Compound; Case; Theory; Remark; Result
Mo atom dissolved interstitially in amorphous SrTiO3; charge 0, mean over cells' lowest sites; HSE06 on r2SCAN geometries; "not checked against measurements; a learned potential made the glass; an electronic state is unsure"; E_sol vs. isolated Mo atom -2.36 eV
a-InGaZnO (In:Ga:Zn = 1:2:1); "Ga atom (bonded to 4 O; 3.52 Å from the defect) at an O vacancy (charge +2; the missing O was bonded to 1 In, 1 Ga and 2 Zn; nearest metals Ga at 2.5 Å, In at 2.6 Å, Zn at 2.6 Å, Zn at 3.4 Å and Ga at 3.5 Å)"; LAK on r2SCAN geometries; "such values missed their lab check; a learned potential made the glass"; ⁷¹Ga quadrupole coupling constant (C_Q) -21.7 MHz
gallium mononitride; Fe_Ga-Mg_Ga pair, charge -1, spin 5/2, about Cs symmetry, nucleus: Mg with 4 N at 2.03 to 2.05 Å, part of the defect, 3.16 Å from the atom with the most spin; PBEsol on HSE06 geometries; -; net unpaired spin inside the atomic Voronoi polyhedron 0.013 electrons
K/Ta co-doped perovskite CaTiO3 (2 K_Ca + 2 Ta_Ti per 8 f.u.); one quasi-random cell, stress-free, space group Cc, pseudocubic axes a ≤ b ≤ c; LDA; not checked against measurements; "unit-cell edge length a 3.819 Å; cell length b 3.819 Å; c-axis lattice constant 3.833 Å; cell volume per formula unit 55.92 Å3"
Hf0.5Zr0.5O2 + 6.25 at.% Sr (cation basis), orthorhombic Pbca, antipolar, with 3.12% of O sites empty to balance the dopant charge; clamped to the polar phase's (111) plane at +2% biaxial strain, in its own lowest orientation, one quasi-random Hf15Zr15Sr2O62 cell; r2SCAN+rVV10; -; "mean q_B(Sr) 1.61 e; mean q_B(Hf) 2.72 e; mean q_B(Zr) 2.68 e; mean q_B(O) -1.36 e"
film of SiO2 on (110) Si0.75Ge0.25 fully strained to Si; "O atom (bonded to 1 Si at 1.60 Å and 1 P at 1.60 Å with an angle of 148°; bonded to the added P; 3.0 Å into the amorphous SiO2 from the interface) at a Si dangling bond (backed by three O) with P in place of the Si (charge 0; 4.3 Å into the amorphous SiO2 from the interface) in a stack"; PBEsol ΔSCF on HSE06 geometries; "atoms' shifts narrowly missed their lab check; one small model of the interface"; "change in the same atom's O 1s binding energy on introducing the defect 0.02 eV; initial-state component of the O 1s CLS vs. the same atom in the defect-free cell 0.23 eV; screening part of the defect-induced O 1s core-level shift (same atom, with vs. without the defect) -0.21 eV"
amorphous In-Ga-Zn oxide (In:Ga:Zn = 1:4:1); "O atom (neighbours Ga at 1.86 Å (which has 4 O), Ga at 1.90 Å (3 O), In at 2.25 Å (6 O); 2.49 Å from the defect) at an O vacancy with one H 3.0 Å away (charge 0; as a hydroxyl; the missing O was bonded to 1 In and 2 Ga; the metals nearest to the vacant site are Ga at 1.4 Å, In at 1.7 Å, Ga at 1.7 Å, Ga at 3.3 Å and Ga at 3.4 Å)"; LAK on r2SCAN geometries; "not checked against measurements; a learned potential made the glass; it may ionize in a larger cell"; "isotropic hyperfine interaction constant of the ¹⁷O nucleus -46.6 MHz; principal ¹⁷O hyperfine coupling constant of smallest magnitude -41.3 MHz; principal ¹⁷O HFCC (middle in magnitude) -42.2 MHz; ¹⁷O hyperfine principal value (largest in magnitude) -56.4 MHz"
otherwise H-covered Si(001)-2×1; gain peak (mostly the O-H stretch of OH bonded to Si) in the infrared difference spectrum (after less before, reacting groups only, field normal to the surface, 20 cm-1 line width) of the step H2O(g) → OH* + H* (at the two atoms of one dimer (bare Si and bare Ge)), 2.4 nm² cell; r2SCAN+rVV10; the product may have lower forms; harmonic wavenumber 3813 cm-1